{"formula": "InAl3P2As2", "sg": "Amm2", "xc": "DFT-r2SCAN", "cell volume per atom [Å3/atom]": 22.9}
{"formula": "Zn4S3Te", "sg": "Cm", "case": "neutral O in an interstitial position (O_i), 32-atom simulation cell, with respect to the elemental phases", "xc": "DFT-PBEsol", "formation energy [eV]": -0.35}
{"formula": "DyCoIn5", "sg": "P4/mmm", "xc": "r2SCAN+SOC", "average DOS within approximately ±0.4 eV of the Fermi level [states/eV per atom]": 0.600, "max. atomic spin moment ms [μ_B]": 4.517, "highest atom-resolved orbital moment mL in absolute value [μ_B]": 1.237}
{"formula": "Pt3In8Ga", "sg": "Pm-3m", "xc": "DFT-PBEsol", "lowest zone-center optical phonon frequency (negative if imaginary) [1/cm]": 59.45}
{"formula": "TaMo2Se6", "sg": "Cm", "case": "ultrathin sheet, 1-layer", "xc": "rVV10", "cleaving energy [J/m²]": 0.50}
{"formula": "Zr4MoW3Si4", "sg": "C2/m", "xc": "DFT-PBEsol", "average DOS within approximately ±0.4 eV of the Fermi level [states/eV per atom]": 0.504}
{"formula": "CaMgS2", "sg": "Cmcm", "case": "(001) surface plane, 8.2 Å thick layer", "xc": "rSCAN", "electron affinity [eV]": 1.76}
{"formula": "CaIrO3-type magnesium metasilicate", "case": "C atom occupying an O lattice site (C_O) (site 2 of 2), substitution level 1/36", "xc": "DFT-PBEsol", "substitutional energy [eV]": 8.23}